Within r²SCAN, In$_2$GaBSb$_4$ [I$\bar{4}$2m] is found to have a volume per atom of 29 Å³ per atom. orthorhombic SrCuO$_2$ was studied in CHGNet 0.3.0 (machine-learned potential), where its volume per atom equals 15 Å³ per atom. Sn3Si5C6Ge2 [P3m1] was studied in TM, where its N(E) within ~0.4 eV of E$_F$ equals 0.140 states/eV per atom. Within AM05, BaNiF$_6$ (barium hexafluoronickelate(IV)) [R$\bar{3}$m] is found to have a harmonic average of the effective mass of holes over crystal directions of 5.001 m_e.